## Hf2NiZnN (No. 129), (101)-oriented surface, film thickness 13.0 Å
DFT (r2SCAN) results
density of states within about 0.2 eV of the Fermi level: 0.522 states/eV per atom

## Ti2PSe2 (No. 166), atomically thin sheet, 3 layers thick
DFT (LDA) results
density of states within about 0.2 eV of the Fermi level: 0.418 states/eV per atom

## Au2Ag3 (No. 166)
hybrid DFT (HSE06) results
density of states within about 0.2 eV of the Fermi level: 0.229 states/eV per atom

## Au3Sn4 (No. 12), (100)-oriented surface, film thickness 11.3 Å
vdW-DF3-opt2 results
density of states within about 0.2 eV of the Fermi level: 0.397 states/eV per atom

## W3GaAl3Ge2 (No. 5), (001)-oriented surface, film thickness 20.0 Å
r2SCAN+SOC results
density of states within about 0.2 eV of the Fermi level: 0.382 states/eV per atom

## beta-uranium disilicide (No. 191), (11-20)-oriented surface, film thickness 4.0 Å
DFT (r2SCAN) results
density of states within about 0.2 eV of the Fermi level: 0.939 states/eV per atom
spin polarisation near the Fermi level: 61.79 %
largest spin moment on one atom: 2.238 μB

## WMoGe4 (Cmmm), (010) surface, 4.1 Å film
hybrid DFT (HSE06) results
density of states within about 0.2 eV of the Fermi level: 0.720 states/eV per atom

## LaYCu2Si2 (No. 164)
MS-PBEl results
density of states within about 0.2 eV of the Fermi level: 0.369 states/eV per atom

## Nb2Ru3Al (No. 123), (110)-oriented surface, film thickness 8.7 Å
DFT (r2SCAN) results
remark: doubtful
density of states within about 0.2 eV of the Fermi level: 0.479 states/eV per atom

## CaTcF6 (No. 225), (110)-oriented surface, film thickness 8.8 Å
DFT (LDA) results
density of states within about 0.2 eV of the Fermi level: 1.835 states/eV per atom

## SrZn2 (No. 191)
hybrid DFT (HSE06) results
density of states within about 0.2 eV of the Fermi level: 0.610 states/eV per atom
mean Fermi velocity: 7.105 10⁵ m/s

## MnSn (No. 191), (10-11)-oriented surface, film thickness 7.4 Å
DFT (r2SCAN) results
density of states within about 0.2 eV of the Fermi level: 0.557 states/eV per atom
spin polarisation near the Fermi level: -19.80 %
largest spin moment on one atom: 4.128 μB

## ZrAgAl (No. 187), (11-20)-oriented surface, film thickness 11.2 Å
DFT-PBEsol results
density of states within about 0.2 eV of the Fermi level: 0.892 states/eV per atom

## BaAgSi (No. 194), (11-20)-oriented surface, film thickness 10.9 Å
DFT-PBEsol results
density of states within about 0.2 eV of the Fermi level: 0.867 states/eV per atom

## V4Mo (No. 166), (0001)-oriented surface, film thickness 8.7 Å
vdW-DF2 results
density of states within about 0.2 eV of the Fermi level: 1.434 states/eV per atom

## Hf2Co2Zn (No. 71), (010)-oriented surface, film thickness 10.3 Å
mBEEF results
density of states within about 0.2 eV of the Fermi level: 0.740 states/eV per atom